interstitial H near the Al2SiO5/GaN(0001) interface, z = 2.8 Å into the a-Al2SiO5 from interface 2, GaN N face (000-1) against amorphous Al2SiO5, coordination 1 O (q = +1) and 1 Al (q = -1) / TASK (remark: one site in one model; its depth differs with its charge; the same calculation in HSE06 missed its lab check) / +1/-1 CTL relative to the GaN VBM: 2.84 eV
t-phase HfO2 (space group P42/nmc) with 6.25 cation% Mg and 12.5 cation% Nb, relaxed lattice parameters and positions (zero stress), one Hf26Nb4Mg2O64 SQS, no configurational averaging / r2SCAN+rVV10 (remark: not checked against measurements; the tetragonal cell is distorted, and is tetragonal only on average) / short lattice constant of the pseudocubic cell: 5.026 Å / intermediate axis length of the pseudocubic unit cell: 5.047 Å / longest cell edge in the pseudocubic setting: 5.179 Å
product complex of the gas-phase ligand exchange Ni(tmeda)Cl2 + Al(C2H5)3 → Ni(tmeda)(C2H5)Cl + Al(C2H5)2Cl, triplet; tmeda: tetramethylethylenediamine / PBE0-D3(BJ)//ωB97X-D3(BJ) (remark: not checked against measurements) / ΔH_298 with respect to the isolated reactants: -111.5 kJ mol⁻¹
diffusion of titanium along the Σ3 (112)[1-10] symmetrical tilt grain boundary in body-centered cubic molybdenum / RPBE (remark: the same calculation in r2SCAN missed its lab check) / E_segr vs the solute in its ground-state site in bulk Mo (<0 = bound): 0.11 eV
Ni in the symmetric tilt Σ3(112)/[1-10] GB of fcc Rh, Rh substitutional site, 1.4 Å off the boundary plane, 1 solute/0.71 nm² / r2SCAN (remark: this method missed its lab check) / solute binding energy relative to a substitutional site in bulk Rh, negative if bound: -0.13 eV
HCOOH on (111)-oriented iridium with a preadsorbed MeCp density of 1.9 × 10¹⁴ cm⁻², surface cell area 1.61 nm² / r2SCAN+rVV10//rev-vdW-DF2 (remark: the same calculation in rev-vdW-DF2 missed its lab check on clean surfaces; the clean surface's cell may differ in width) / weakening of adsorption relative to the clean surface (positive if weaker): 0.14 eV
adsorbed Rh monomer at a type-B step (triangular microfacet) on Al(111) / transition-state theory on r2SCAN+rVV10 (remark: this method missed its lab check on barriers; the adatom is metastable, as it's lower once it enters or rearranges the surface; the prefactor is assumed, and may be tenfold off; only a scale, as the barrier is under 3 kT) / rate constant k(25 °C) per path for descent of the step by the exchange mechanism: 1.3e+12 s⁻¹ / rate constant k(100 °C) per path for descent of the step by the exchange mechanism: 1.5e+12 s⁻¹ / rate constant k(250 °C) per path for descent of the step by the exchange mechanism: 1.8e+12 s⁻¹ / rate constant k(400 °C) per path for descent of the step by the exchange mechanism: 2e+12 s⁻¹
Si_2O≡Si• dangling bond with added OH, near the Al2O3/Si(001) interface, interface 1 (Al2O3 on the upper Si(001) face), 0.6 Å into the Si / r2SCAN (remark: one site in one model; this method missed its lab check) / O-H bond length, charge state 0: 0.996 Å / harmonic O-H stretch wavenumber, charge state 0: 3049 1/cm / anharmonic O-H stretch wavenumber, charge state 0: 2655 1/cm / harmonic ω(O-D) at charge state 0: 2220 1/cm / anharmonic ν(O-D), q = 0: 2014 1/cm
bare rutile SnO2(110), ordered monolayer of the amine C4H11N (R-NH2 → RNH2*, R = butyl) / r2SCAN+rVV10 on rev-vdW-DF2 geometries (remark: this kind of calculation missed its lab check; sensitive to the slab's thickness; at one density or more, not every molecule is bonded to the surface) / surface density that minimises the energy per adsorbed molecule (2.33, 3.11 and 4.66 compared): 2.33 molecules/nm²
4H-SiC, carbon vacancy paired with carbon-site phosphorus, C(k) and C(k) sites, total magnetization 0 μ_B (q = +3) and 1 μ_B (q = +2) / r2SCAN (remark: the pair isn't bound at some charges; such values missed their lab check) / PL FWHM (0 K, electron capture, initial charge +3): 0.38 eV
AuAl2 [Fm-3m], interstitial argon atom, Ar at its preferred site, with 8 Al and 6 Au in its coordination shell / r2SCAN / ħω_min of the three Ar normal modes (frozen host): 24 meV / second-lowest of the three local vibrational mode energies of Ar (host atoms fixed): 24 meV / highest vibrational mode energy ħω of Ar (host atoms fixed): 24 meV
substrate-free HfO2 film 6 cation layers thick, cut parallel to the (-111) plane of the monoclinic P21/c crystal, 2 H2O adsorbed per face, 2 Al for Hf and 1 O vacancy per 44 Å² cell, dopants in the middle layers / one-shot HSE06 on r2SCAN+rVV10 orbitals and geometries (remark: not checked against measurements) / energy of solution with corundum consumed and monoclinic HfO2 released: 1.438 eV per Al
indium zinc oxide (amorphous, 2 In per 1 Zn), In atom (neighbours O at 2.11, 2.12, 2.21 and 2.22 Å; H at 1.79 Å; nearest metal In at 3.24 Å; 1.79 Å from the defect) at an O vacancy holding two H (charge +2; as one H on metal and a hydroxyl; the missing O was bonded to 4 In; nearest metals In at 1.9 Å, In at 2.4 Å, In at 2.5 Å, In at 2.9 Å and Zn at 3.5 Å) / LAK on r2SCAN geometries (remark: such values missed their lab check, which had only other elements; a learned potential made the glass) / ¹¹⁵In quadrupole coupling C_Q (eQV_zz/h): 213 MHz / η (EFG): 0.83
melt-quenched amorphous InGaZnO4 (quench rate 3 K/ps), O atom (bonded to 1 In, 1 Ga and 1 Zn; 2.86 Å from the defect) at an O vacancy with one H 2.9 Å away (charge -1; as H on metal; the missing O was bonded to 3 In; the metals nearest to the vacant site are In at 1.9 Å, In at 1.9 Å, In at 2.0 Å, Zn at 2.9 Å and Ga at 3.5 Å) / LAK on r2SCAN geometries (remark: such values missed their lab check; a learned potential made the glass; metals trap two of the electrons, and in HSE06 such forms are almost never as stable as charge +1; includes a lasting rearrangement of the glass) / ¹⁷O quadrupole coupling C_Q (eQV_zz/h): 4.60 MHz
Nb [Im-3m], Bi solute substituting for Nb at the edge dislocation with Burgers vector 1/2⟨111⟩, b = 1/2⟨111⟩, ξ ∥ ⟨112⟩, (110) glide plane, defect repeated periodically every 8.0 Å along the line / PBEsol / nearest-neighbor distance of Bi at the dislocation core: 2.88 Å / Löwdin charge on Bi at the dislocation core: -0.13 e / distance from the dislocation core center to the most stable site: 1.9 Å / excess Voronoi volume of its most stable site in the clean dislocation core: 12.2 %
Al(acac)(CH3)2(ads) on RuAl(110) terminated by a mixed Al/Ru layer, acac: acetylacetonate / rev-vdW-DF2 (remark: this method missed its lab check) / adsorption energy ΔE_ads (exothermic negative): -2.41 eV / formation energy relative to Al(s), CH4(g), H2O(g) and H2(g): 2.26 eV